Relaxed structures from a DFT study of P on Ga's site in GaAlSb2 (P-4m2)

They can include metastable forms and reference structures, such as a clean host or a free molecule. Learned potentials proposed many of the starting structures, and made any amorphous part.

A periodic cell (Al24Ga23PSb48), relaxed in r2SCAN+rVV10:
96
Lattice="8.6766 0 -12.2576 4.3383 13.0149 -6.1288 8.6766 4.3383 12.2576" pbc="T T T"
Al 10.847 6.523 -15.326
Sb 10.84 8.681 -13.775
Sb 10.842 13.021 -13.775
Sb 15.181 13.018 -13.778
P 8.674 0.004 -12.251
Ga 13.013 8.678 -12.255
Ga 13.014 13.017 -12.251
Ga 8.676 8.678 -12.247
Ga 8.675 13.015 -12.245
Sb 8.672 2.228 -10.709
Sb 8.678 6.51 -10.728
Sb 13.012 6.509 -10.731
Sb 8.671 10.848 -10.725
Sb 13.012 10.846 -10.731
Sb 17.356 15.185 -10.721
Al 10.851 2.169 -9.19
Al 6.507 6.505 -9.194
Al 10.845 6.505 -9.187
Al 10.842 10.849 -9.189
Al 15.183 10.853 -9.192
Sb 6.509 4.339 -7.652
Sb 6.509 8.676 -7.652
Sb 15.181 8.685 -7.651
Sb 6.559 13.022 -7.676
Sb 10.853 4.337 -7.647
Sb 10.847 8.679 -7.649
Sb 10.851 13.016 -7.646
Sb 15.186 13.018 -7.646
Ga 4.343 4.334 -6.127
Ga 8.679 4.335 -6.129
Ga 13.018 4.338 -6.115
Ga 8.679 8.673 -6.127
Ga 13.015 8.675 -6.123
Ga 8.691 13.019 -6.111
Ga 13.018 13.018 -6.122
Ga 17.355 13.015 -6.127
Sb 4.338 2.171 -4.601
Sb 8.675 2.172 -4.598
Sb 4.34 6.503 -4.605
Sb 8.678 6.505 -4.603
Sb 13.021 6.508 -4.595
Sb 4.329 10.786 -4.574
Sb 8.671 10.844 -4.604
Sb 13.01 10.849 -4.605
Sb 17.35 10.848 -4.603
Sb 13.011 15.19 -4.601
Sb 17.347 15.181 -4.598
Al 2.169 2.184 -3.066
Al 6.504 2.171 -3.057
Al 10.846 2.173 -3.056
Al 6.508 6.516 -3.063
Al 10.848 6.514 -3.06
Al 15.193 6.523 -3.061
Al 6.507 10.85 -3.058
Al 10.842 10.852 -3.062
Al 15.179 10.858 -3.065
Al 15.176 15.187 -3.058
Al 19.509 15.189 -3.051
Sb 6.508 4.345 -1.524
Sb 10.843 4.345 -1.519
Sb 15.136 4.347 -1.535
Sb 2.17 4.352 -1.528
Sb 6.509 8.682 -1.518
Sb 10.841 8.683 -1.519
Sb 15.182 8.69 -1.524
Sb 10.843 13.021 -1.522
Sb 15.183 13.019 -1.517
Ga 4.34 4.345 -0.003
Ga 8.674 4.341 0.003
Ga 12.997 4.341 0.025
Ga 8.675 8.674 0.009
Ga 13.012 8.68 0.001
Ga 17.354 8.7 -0.015
Ga 8.676 13.02 0.004
Ga 13.014 13.016 0.001
Sb 4.339 2.179 1.526
Sb 8.673 6.505 1.531
Sb 13.004 6.515 1.531
Sb 8.674 10.849 1.523
Sb 13.012 10.848 1.524
Sb 13.013 15.186 1.526
Al 6.507 2.178 3.07
Al 6.504 6.513 3.069
Al 10.837 6.511 3.074
Al 15.172 6.509 3.069
Al 10.842 10.846 3.063
Al 10.852 15.183 3.071
Al 15.179 15.181 3.066
Sb 6.506 4.345 4.612
Sb 10.848 4.341 4.612
Sb 10.847 8.681 4.608
Sb 10.846 13.014 4.606
Ga 8.678 4.34 6.129
Ga 8.677 8.682 6.125
Ga 13.015 12.994 6.117
Sb 8.68 6.512 7.651

A periodic cell (Al24Ga23PSb48, charge +1, atomic moments summing to 0.5 μB), relaxed in r2SCAN+rVV10:
96
Lattice="8.6766 0 -12.2576 4.3383 13.0149 -6.1288 8.6766 4.3383 12.2576" pbc="T T T"
Sb 10.848 8.687 -13.788
Sb 10.835 13.018 -13.762
Sb 15.186 13.019 -13.758
P 8.675 0.003 -12.251
Ga 13.011 8.679 -12.259
Ga 13.01 13.012 -12.243
Sb 8.665 2.202 -10.737
Sb 8.676 6.5 -10.732
Sb 13.011 6.509 -10.736
Sb 8.665 10.841 -10.723
Sb 13.009 10.841 -10.73
Sb 17.359 15.192 -10.723
Al 10.862 2.146 -9.195
Al 10.845 6.499 -9.193
Al 10.839 10.839 -9.188
Al 15.177 10.842 -9.189
Al 15.184 15.183 -9.188
Sb 6.512 4.326 -7.657
Sb 10.841 4.323 -7.662
Sb 6.514 8.664 -7.656
Sb 10.847 8.668 -7.652
Sb 6.52 13.014 -7.664
Sb 10.829 13.012 -7.652
Sb 15.169 13.014 -7.653
Sb 15.178 8.673 -7.65
Ga 8.679 4.331 -6.13
Ga 13.017 4.332 -6.133
Ga 8.681 8.666 -6.128
Ga 13.015 8.671 -6.121
Ga 8.681 13.016 -6.096
Ga 13.001 13.011 -6.125
Ga 17.333 13.006 -6.131
Sb 4.329 2.165 -4.595
Sb 8.673 2.169 -4.6
Sb 4.341 6.511 -4.608
Sb 8.678 6.5 -4.605
Sb 13.024 6.495 -4.599
Sb 4.329 10.815 -4.607
Sb 8.679 10.836 -4.605
Sb 13.01 10.844 -4.605
Sb 17.347 10.846 -4.605
Sb 13.012 15.183 -4.609
Sb 17.337 15.172 -4.604
Al 6.501 2.168 -3.061
Al 6.508 6.51 -3.068
Al 10.851 6.506 -3.064
Al 15.205 6.529 -3.068
Al 10.848 10.847 -3.059
Al 6.522 10.872 -3.061
Al 15.178 10.86 -3.069
Al 19.52 10.862 -3.076
Al 15.17 15.184 -3.058
Al 19.492 15.206 -3.059
Sb 6.513 4.34 -1.529
Sb 10.855 4.338 -1.521
Sb 15.17 4.34 -1.519
Sb 2.179 4.356 -1.534
Sb 6.493 8.687 -1.538
Sb 10.838 8.674 -1.527
Sb 15.168 8.689 -1.531
Sb 10.843 13.018 -1.523
Sb 15.182 13.018 -1.521
Ga 4.347 4.347 -0.006
Ga 8.68 4.34 0.003
Ga 13 4.339 0.04
Ga 8.666 8.68 -0.011
Ga 13.003 8.682 -0.003
Ga 17.35 8.703 -0.046
Ga 8.689 13.013 0.017
Ga 13.013 13.004 -0.007
Ga 17.35 13.012 -0.001
Ga 17.337 17.349 0.013
Sb 4.346 2.181 1.523
Sb 8.67 6.513 1.517
Sb 12.994 6.52 1.527
Sb 8.667 10.839 1.525
Sb 13.011 10.845 1.524
Sb 13.009 15.18 1.505
Al 6.514 2.171 3.068
Al 6.505 6.51 3.061
Al 10.827 6.512 3.07
Al 15.152 6.487 3.068
Al 10.839 10.836 3.057
Al 15.179 10.833 3.059
Al 10.864 15.164 3.063
Al 15.158 15.157 3.057
Sb 6.505 4.342 4.602
Sb 10.843 4.34 4.604
Sb 10.844 8.678 4.606
Sb 10.822 13.005 4.6
Ga 8.673 4.338 6.118
Ga 8.675 8.687 6.119
Ga 13.011 8.672 6.127
Ga 13.005 12.99 6.085
Sb 8.675 6.512 7.633
Al 10.822 6.535 9.186

A periodic cell (Al12Ga11PSb24, charge +2), relaxed in HSE06:
48
Lattice="-4.3383 -8.6766 -6.1288 4.3383 -8.6766 6.1288 -8.6766 4.3383 6.1288" pbc="T T T"
Al -6.548 -6.557 -3.065
Sb -6.521 -4.361 -1.567
Sb -2.215 -4.375 -1.566
Sb -2.187 -12.98 -1.542
Sb -6.515 -8.679 -1.506
Sb -2.182 -8.688 -1.486
Ga -4.345 -12.997 0.002
Ga -4.361 -8.689 0.039
Ga -8.663 -4.357 0.041
Ga -4.369 -4.365 -0.005
Sb -0.002 -15.218 1.478
Sb -8.66 -6.523 1.528
Sb -4.331 -6.511 1.529
Sb 0.016 -6.505 1.548
Sb -8.657 -2.169 1.508
Sb -4.352 -2.198 1.519
Sb -0.007 -2.143 1.481
Sb -4.343 -10.866 1.559
Sb 0.011 -10.849 1.552
Al -6.548 -10.805 3.061
Al -2.166 -10.844 3.076
Al -10.807 -6.457 3.062
Al -6.491 -6.492 3.063
Al -2.163 -6.495 3.061
Al -10.803 -2.238 3.057
Al -6.51 -2.185 3.067
Al -2.211 -2.124 3.062
Sb -6.54 -13.01 4.623
Sb -6.468 -8.66 4.588
Sb -2.126 -8.665 4.585
Sb 2.18 -8.671 4.628
Sb -6.508 -4.339 4.597
Sb -2.139 -4.317 4.564
Sb -6.506 -0.014 4.586
Ga -4.303 -8.677 6.122
P 4.328 -8.677 6.119
Ga -8.652 -8.641 6.064
Ga -8.659 -4.339 6.139
Ga -4.325 -4.321 6.087
Ga -8.692 -0.035 6.062
Ga -4.355 0.004 6.129
Ga -0.024 -8.672 6.212
Sb -4.329 -6.491 7.612
Sb -4.336 -2.172 7.626
Sb -0.028 -6.472 7.672
Al -6.46 -6.543 9.185
Al -2.22 -6.538 9.194
Al -6.462 -2.122 9.19

A periodic cell (Al12Ga11PSb24, charge +1, net moment 1 μB), relaxed in HSE06:
48
Lattice="-4.3383 -8.6766 -6.1288 4.3383 -8.6766 6.1288 -8.6766 4.3383 6.1288" pbc="T T T"
P -4.333 -8.678 -6.114
Al -6.531 -6.523 -3.064
Sb -2.184 -12.999 -1.535
Sb -6.505 -8.678 -1.531
Sb -2.173 -8.68 -1.523
Sb -2.195 -4.36 -1.55
Sb -6.521 -4.345 -1.547
Ga -4.344 -13.003 0.007
Ga -4.343 -8.681 0.012
Ga -4.355 -4.354 -0.002
Ga -8.676 -4.345 0.03
Sb -0.019 -15.137 1.501
Sb -4.342 -10.85 1.542
Sb 0.017 -10.837 1.546
Sb -8.672 -6.519 1.526
Sb -4.331 -6.512 1.527
Sb 0.014 -6.519 1.542
Sb -8.668 -2.164 1.521
Sb -4.348 -2.187 1.52
Sb -0.015 -2.218 1.501
Al -10.838 -2.197 3.049
Al -6.529 -10.821 3.061
Al -2.165 -10.846 3.066
Al -10.838 -6.487 3.055
Al -6.499 -6.5 3.058
Al -2.163 -6.5 3.063
Al -6.508 -2.181 3.065
Al -2.192 -2.153 3.06
Sb -6.51 -13.018 4.588
Sb -6.488 -8.665 4.588
Sb -2.14 -8.673 4.587
Sb 2.179 -8.671 4.616
Sb -6.507 -4.343 4.592
Sb -2.153 -4.328 4.582
Sb -6.506 -0.015 4.59
Ga -4.317 -8.68 6.118
Ga -8.669 -8.633 6.088
Ga -8.664 -4.34 6.133
Ga -4.331 -4.331 6.107
Ga -8.687 -0.043 6.086
Ga -4.342 0.002 6.122
Ga -0.005 -8.671 6.181
Sb -4.336 -6.503 7.627
Sb -4.332 -2.17 7.636
Sb -0.019 -6.484 7.67
Al -6.471 -6.526 9.196
Al -2.204 -6.532 9.193
Al -6.473 -2.145 9.194

A periodic cell (Al12Ga11PSb24), relaxed in HSE06:
48
Lattice="-4.3383 -8.6766 -6.1288 4.3383 -8.6766 6.1288 -8.6766 4.3383 6.1288" pbc="T T T"
P -4.309 -8.664 -6.08
Al -2.194 -10.839 -3.07
Al -6.52 -6.476 -3.055
Al -2.2 -6.464 -3.068
Sb -2.156 -8.651 -1.56
Sb -2.178 -12.994 -1.511
Sb -6.495 -8.663 -1.549
Sb -6.525 -4.322 -1.511
Sb -2.172 -4.322 -1.506
Ga -4.352 -12.995 0.016
Ga -0.004 -12.941 -0.003
Ga -8.667 -8.669 -0.011
Ga -4.318 -8.659 -0.018
Ga -8.69 -4.328 0.031
Ga -4.346 -4.327 0.015
Sb -0.035 -15.063 1.522
Sb -4.339 -10.817 1.526
Sb -8.688 -6.513 1.532
Sb -4.333 -6.503 1.525
Sb -0.03 -2.259 1.522
Sb -8.694 -2.151 1.541
Sb -4.347 -2.16 1.534
Sb 0.026 -10.805 1.555
Sb 0.021 -6.523 1.551
Al -6.508 -10.824 3.06
Al -2.166 -10.843 3.066
Al -6.507 -6.503 3.059
Al -2.165 -6.497 3.069
Al -6.517 -2.17 3.068
Al -2.183 -2.172 3.072
Sb -6.484 -13.013 4.56
Sb -6.507 -8.664 4.597
Sb -2.148 -8.673 4.593
Sb 2.199 -8.657 4.625
Sb -6.503 -4.339 4.595
Sb -2.178 -4.333 4.606
Sb -6.508 -0.006 4.598
Ga -4.328 -8.679 6.117
Ga -8.667 -4.325 6.135
Ga -4.341 -4.337 6.141
Ga -8.674 -0.04 6.125
Ga 0.016 -8.658 6.158
Sb -4.343 -6.516 7.648
Sb -4.33 -2.156 7.649
Sb -0.011 -6.486 7.671
Al -6.475 -6.498 9.219
Al -2.188 -6.519 9.194
Al -6.475 -2.143 9.215

A periodic cell (Al12Ga11PSb24, charge -1, net moment 1 μB), relaxed in HSE06:
48
Lattice="-4.3383 -8.6766 -6.1288 4.3383 -8.6766 6.1288 -8.6766 4.3383 6.1288" pbc="T T T"
Al -2.238 -10.855 -3.126
Al -6.538 -6.542 -3.131
Al -2.215 -6.51 -3.117
Sb -2.218 -13.031 -1.585
Sb -6.522 -8.692 -1.562
Sb -2.222 -8.691 -1.577
Sb -6.434 -4.364 -1.599
Sb -2.156 -4.321 -1.597
Ga -0.061 -12.951 -0.072
Ga -8.587 -4.335 -0.059
Ga -4.362 -8.696 -0.003
Ga -0.056 -8.674 -0.025
Ga -4.288 -4.336 -0.036
P -11.927 -4.319 0.812
Sb -0.012 -15.088 1.467
Sb -4.399 -10.871 1.54
Sb -0.021 -10.83 1.496
Sb -8.706 -6.498 1.492
Sb -4.37 -6.504 1.494
Sb -0.027 -6.526 1.511
Sb -0.042 -2.269 1.469
Sb -8.7 -2.173 1.492
Sb -4.365 -2.153 1.468
Al -2.192 -10.842 3.037
Al -6.539 -6.489 3.037
Al -2.205 -6.516 3.042
Al -6.523 -2.172 3.022
Al -2.206 -2.177 3.018
Al -6.596 -10.816 3.075
Al 2.096 -10.718 3.135
Al 2.095 -6.63 3.137
Sb -6.474 -12.99 4.638
Sb -2.194 -8.678 4.59
Sb -6.531 -8.646 4.589
Sb -6.539 -4.326 4.581
Sb -2.204 -4.339 4.576
Sb -6.521 -0.022 4.583
Sb 2.39 -8.672 4.778
Ga 0.063 -8.67 6.013
Ga -4.357 -8.66 6.133
Ga -0.025 -4.351 6.116
Ga -4.363 -4.337 6.131
Ga -8.707 -0.068 6.077
Ga -4.352 -0.005 6.12
Sb -0.075 -6.529 7.639
Sb -4.418 -6.499 7.675
Sb -4.425 -2.164 7.662
Al -2.245 -6.51 9.213

A periodic cell (Al12Ga11PSb24, charge -2), relaxed in HSE06 with forces of up to 0.15 eV/Å left:
48
Lattice="-4.3383 -8.6766 -6.1288 4.3383 -8.6766 6.1288 -8.6766 4.3383 6.1288" pbc="T T T"
Al -2.399 -10.877 -3.233
Al -6.656 -6.615 -3.097
Sb -2.249 -8.715 -1.658
Sb -2.253 -13.033 -1.642
Sb -6.547 -8.789 -1.578
Sb -6.447 -4.409 -1.609
Sb -2.133 -4.446 -1.645
Ga -0.092 -8.723 -0.08
Ga -4.265 -4.367 -0.081
Ga -4.365 -8.695 -0.05
Ga -8.553 -4.279 -0.02
Ga -0.122 -4.433 0.088
P -11.656 -3.834 0.995
Sb -0.114 -2.097 1.223
Sb -0.167 -14.996 1.496
Sb -4.388 -10.877 1.503
Sb -0.023 -10.85 1.489
Sb -0.033 -6.63 1.495
Sb -8.737 -6.469 1.524
Sb -4.376 -6.522 1.485
Sb -4.297 -2.205 1.478
Sb -8.543 -2.11 1.521
Al -10.85 -2.245 2.799
Al -2.197 -10.879 3.027
Al -2.196 -6.561 3.033
Al -6.542 -6.472 3.041
Al -2.087 -2.292 2.959
Al -6.559 -10.788 3.069
Al 2.085 -6.677 3.131
Al -6.411 -2.115 3.067
Al 2.084 -10.79 3.177
Sb -2.164 -8.712 4.585
Sb -6.5 -8.629 4.606
Sb -2.223 -4.394 4.593
Sb -6.523 -4.309 4.585
Sb -6.485 -12.873 4.732
Sb -6.58 -0.012 4.672
Sb 2.425 -8.705 4.793
Ga 0.087 -8.7 6.049
Ga -8.755 -8.591 6.006
Ga -4.301 -8.631 6.15
Ga -0.036 -4.393 6.114
Ga -4.365 0.023 6.129
Ga -4.365 -4.344 6.166
Sb -4.43 -6.496 7.723
Sb -0.169 -6.548 7.676
Sb -4.414 -2.146 7.676
Al -2.302 -6.473 9.336

A periodic cell (Al12Ga11PSb24, charge +2), relaxed in DD-RSH-CAM:
48
Lattice="-4.3383 -8.6766 -6.1288 4.3383 -8.6766 6.1288 -8.6766 4.3383 6.1288" pbc="T T T"
Al -6.545 -6.559 -3.069
Sb -6.521 -4.363 -1.577
Sb -2.217 -4.379 -1.576
Sb -2.187 -12.978 -1.55
Sb -6.514 -8.678 -1.511
Sb -2.183 -8.688 -1.49
Ga -4.344 -12.997 0.002
Ga -4.362 -8.692 0.041
Ga -8.666 -4.358 0.038
Ga -4.37 -4.366 -0.007
Sb -0.003 -15.225 1.477
Sb -8.659 -6.523 1.533
Sb -4.331 -6.512 1.535
Sb -8.657 -2.169 1.512
Sb -4.353 -2.199 1.524
Sb -0.008 -2.136 1.482
Sb -4.345 -10.869 1.568
Sb 0.013 -10.85 1.561
Sb 0.018 -6.503 1.555
Al -6.55 -10.807 3.065
Al -2.166 -10.844 3.077
Al -10.81 -6.454 3.058
Al -6.491 -6.492 3.063
Al -2.163 -6.494 3.061
Al -10.807 -2.242 3.052
Al -6.511 -2.185 3.068
Al -2.209 -2.12 3.057
Sb -6.546 -13.009 4.623
Sb -6.467 -8.659 4.584
Sb -2.122 -8.665 4.58
Sb 2.187 -8.67 4.629
Sb -6.509 -4.339 4.591
Sb -2.135 -4.314 4.555
Sb -6.507 -0.013 4.581
Ga -4.301 -8.676 6.123
P 4.329 -8.678 6.119
Ga -8.652 -8.643 6.066
Ga -8.66 -4.34 6.142
Ga -4.323 -4.321 6.084
Ga -8.695 -0.031 6.064
Ga -4.356 0.003 6.129
Ga -0.019 -8.671 6.213
Sb -4.33 -6.489 7.617
Sb -4.336 -2.174 7.632
Sb -0.031 -6.47 7.68
Al -6.458 -6.539 9.19
Al -2.223 -6.535 9.198
Al -6.461 -2.125 9.194

A periodic cell (Al12Ga11PSb24, charge +1, net moment 1 μB), relaxed in DD-RSH-CAM:
48
Lattice="-4.3383 -8.6766 -6.1288 4.3383 -8.6766 6.1288 -8.6766 4.3383 6.1288" pbc="T T T"
P -4.336 -8.676 -6.122
Al -6.53 -6.524 -3.067
Sb -2.193 -4.36 -1.551
Sb -6.526 -4.348 -1.551
Sb -2.182 -12.993 -1.539
Sb -6.503 -8.676 -1.537
Sb -2.175 -8.681 -1.53
Ga -4.347 -13.002 0.005
Ga -4.343 -8.683 0.012
Ga -4.358 -4.351 -0.003
Ga -8.682 -4.347 0.03
Sb -0.015 -15.154 1.503
Sb -4.342 -10.851 1.549
Sb -8.67 -6.521 1.531
Sb -4.331 -6.511 1.528
Sb 0.018 -6.518 1.549
Sb -8.672 -2.165 1.523
Sb -4.346 -2.186 1.527
Sb -0.014 -2.199 1.497
Sb 0.016 -10.839 1.551
Al -6.532 -10.822 3.062
Al -2.165 -10.846 3.069
Al -10.839 -6.485 3.051
Al -6.497 -6.501 3.059
Al -2.162 -6.502 3.062
Al -10.838 -2.198 3.051
Al -6.51 -2.181 3.063
Al -2.19 -2.15 3.058
Sb -6.524 -13.016 4.591
Sb -6.488 -8.667 4.585
Sb -2.135 -8.673 4.584
Sb 2.191 -8.675 4.615
Sb -6.507 -4.342 4.588
Sb -2.156 -4.328 4.574
Sb -6.507 -0.015 4.585
Ga -4.315 -8.68 6.117
Ga -8.667 -8.64 6.091
Ga -8.666 -4.34 6.133
Ga -4.332 -4.332 6.109
Ga -8.685 -0.038 6.089
Ga -4.341 0.002 6.121
Ga 0 -8.67 6.181
Sb -4.336 -6.505 7.633
Sb -4.335 -2.169 7.64
Sb -0.02 -6.484 7.675
Al -6.47 -6.529 9.197
Al -2.205 -6.531 9.196
Al -6.47 -2.143 9.2

A periodic cell (Al12Ga11PSb24), relaxed in DD-RSH-CAM:
48
Lattice="-4.3383 -8.6766 -6.1288 4.3383 -8.6766 6.1288 -8.6766 4.3383 6.1288" pbc="T T T"
P -4.311 -8.659 -6.09
Al -2.193 -10.837 -3.076
Al -6.52 -6.479 -3.057
Al -2.195 -6.476 -3.069
Sb -6.495 -8.663 -1.555
Sb -2.163 -8.659 -1.559
Sb -2.176 -12.988 -1.518
Sb -6.531 -4.324 -1.517
Sb -2.171 -4.328 -1.517
Ga -4.351 -12.994 0.015
Ga -0.003 -12.957 -0.003
Ga -8.666 -8.668 -0.011
Ga -4.324 -8.661 -0.013
Ga 0.001 -4.37 -0.001
Ga -8.7 -4.328 0.028
Ga -4.347 -4.327 0.01
Sb -0.03 -15.081 1.532
Sb -4.334 -10.82 1.535
Sb -8.685 -6.512 1.535
Sb -4.332 -6.5 1.53
Sb -4.346 -2.164 1.54
Sb -0.03 -2.239 1.523
Sb -8.693 -2.149 1.54
Sb 0.023 -10.811 1.553
Sb 0.023 -6.52 1.556
Al -6.512 -10.823 3.059
Al -2.162 -10.839 3.071
Al -6.505 -6.501 3.061
Al -2.163 -6.496 3.07
Al -6.518 -2.166 3.068
Al -2.18 -2.17 3.07
Sb -6.498 -13.008 4.557
Sb -6.507 -8.664 4.591
Sb -2.143 -8.668 4.595
Sb 2.211 -8.662 4.622
Sb -6.504 -4.334 4.591
Sb -2.179 -4.331 4.602
Sb -6.51 -0.004 4.597
Ga -4.328 -8.674 6.117
Ga -8.67 -4.325 6.134
Ga -4.342 -4.338 6.142
Ga 0.025 -8.661 6.16
Sb -4.342 -6.516 7.658
Sb -0.011 -6.486 7.673
Sb -4.335 -2.156 7.653
Al -6.478 -6.503 9.218
Al -2.186 -6.516 9.197
Al -6.474 -2.144 9.221

A periodic cell (Al12Ga11PSb24, charge -1, net moment 1 μB), relaxed in DD-RSH-CAM:
48
Lattice="-4.3383 -8.6766 -6.1288 4.3383 -8.6766 6.1288 -8.6766 4.3383 6.1288" pbc="T T T"
Al -2.242 -10.856 -3.129
Al -6.542 -6.544 -3.133
Al -2.22 -6.51 -3.12
Sb -2.22 -13.035 -1.596
Sb -6.522 -8.691 -1.568
Sb -2.221 -8.69 -1.586
Sb -6.432 -4.365 -1.606
Sb -2.156 -4.317 -1.608
Ga -0.063 -12.958 -0.075
Ga -8.592 -4.335 -0.064
Ga -4.36 -8.698 -0.003
Ga -0.055 -8.674 -0.023
Ga -4.285 -4.336 -0.035
P -11.923 -4.322 0.809
Sb -0.02 -15.102 1.466
Sb -4.403 -10.871 1.548
Sb -0.018 -10.836 1.503
Sb -8.709 -6.496 1.498
Sb -4.371 -6.505 1.5
Sb -0.024 -6.52 1.518
Sb -0.052 -2.256 1.471
Sb -8.702 -2.176 1.498
Sb -4.368 -2.148 1.469
Al -2.192 -10.843 3.036
Al -6.541 -6.489 3.037
Al -2.205 -6.515 3.043
Al -6.523 -2.172 3.022
Al -2.211 -2.175 3.017
Al -6.601 -10.817 3.074
Al 2.096 -10.705 3.144
Al 2.095 -6.643 3.147
Sb -6.485 -12.989 4.626
Sb -2.189 -8.679 4.587
Sb -6.53 -8.647 4.584
Sb -6.536 -4.326 4.577
Sb -2.202 -4.338 4.569
Sb -6.518 -0.019 4.576
Sb 2.435 -8.672 4.8
Ga 0.08 -8.669 6.005
Ga -4.356 -8.66 6.135
Ga -0.024 -4.353 6.117
Ga -4.36 -4.337 6.133
Ga -8.707 -0.059 6.074
Ga -4.351 -0.006 6.121
Sb -0.079 -6.534 7.643
Sb -4.425 -6.499 7.683
Sb -4.432 -2.165 7.671
Al -2.249 -6.508 9.211

A periodic cell (Al12Ga11PSb24, charge -2), relaxed in DD-RSH-CAM:
48
Lattice="-4.3383 -8.6766 -6.1288 4.3383 -8.6766 6.1288 -8.6766 4.3383 6.1288" pbc="T T T"
Al -2.398 -10.874 -3.236
Al -6.658 -6.626 -3.1
Sb -2.252 -8.708 -1.67
Sb -2.135 -4.456 -1.652
Sb -2.258 -13.033 -1.649
Sb -6.551 -8.798 -1.584
Sb -6.446 -4.414 -1.622
Ga -4.367 -8.691 -0.052
Ga -0.093 -8.723 -0.086
Ga -4.267 -4.372 -0.079
Ga -8.554 -4.281 -0.025
Ga -0.12 -4.425 0.088
P -11.642 -3.835 0.983
Sb -0.118 -2.079 1.229
Sb -0.172 -15.011 1.487
Sb -4.392 -10.873 1.506
Sb -0.021 -10.842 1.506
Sb -0.038 -6.629 1.502
Sb -8.737 -6.469 1.527
Sb -4.378 -6.525 1.495
Sb -4.301 -2.206 1.481
Sb -8.536 -2.115 1.529
Al -10.849 -2.245 2.789
Al -2.204 -10.88 3.026
Al -2.2 -6.562 3.037
Al -6.546 -6.472 3.042
Al -2.092 -2.298 2.956
Al -6.558 -10.783 3.069
Al 2.086 -6.677 3.131
Al -6.406 -2.112 3.072
Al 2.088 -10.79 3.188
Sb -2.153 -8.716 4.579
Sb -6.494 -8.626 4.604
Sb -2.221 -4.395 4.589
Sb -6.522 -4.309 4.578
Sb -6.496 -12.871 4.722
Sb -6.579 -0.008 4.67
Sb 2.446 -8.7 4.797
Ga -8.756 -8.587 6.007
Ga 0.096 -8.695 6.054
Ga -0.037 -4.394 6.118
Ga -4.362 0.02 6.133
Ga -4.295 -8.633 6.153
Ga -4.365 -4.342 6.165
Sb -4.435 -6.493 7.726
Sb -0.175 -6.546 7.69
Sb -4.411 -2.149 7.687
Al -2.312 -6.472 9.338
